Simulation summary

When intermetallic TiAu2Al [P4/mmm] is calculated with DFT (LDA), the electronic DOS in a window of about ±0.2 eV centered on the Fermi energy is 0.838 states/eV per atom, the average vF is 4.184 10⁵ m/s and the maximum site-projected spin moment is 0.000 Bohr magnetons. When a film, in (11-20) orientation, of intermetallic CoCu2Al (with a thickness of about 8 Å) is calculated with DFT (r2SCAN), the electronic DOS in a window of about ±0.2 eV centered on the Fermi energy is 0.464 states/eV per atom, the spin polarization near the Fermi level is -22.93 % and the maximum site-projected spin moment is 1.836 Bohr magnetons. We ran r2SCAN+SOC on intermetallic PdCu2Sn2 [P-6m2] and found that its electronic DOS in a window of about ±0.2 eV centered on the Fermi energy is 0.262 states/eV per atom. When the (10-10) intermetallic Hf3RhAu2Al3 surface [P-62m] (5.8 Å thick film) is calculated with DFT-PBEsol, the electronic DOS in a window of about ±0.2 eV centered on the Fermi energy is 0.847 states/eV per atom.